First-principles data

aqueous silicon–silicon bond oxidation in the SiH2(OH)–SiH2OH cluster model of Si with peracetic acid as the oxidizer, 3 further explicit waters, etchant at 1 mol/L, multistep oxidation by B3LYP-D4/C-PCM (remark: this method missed its lab check) -> ΔG(lower → upper point) at T = 25 °C using the barrier-determining pair from ωB97M-V 61.6 kJ mol⁻¹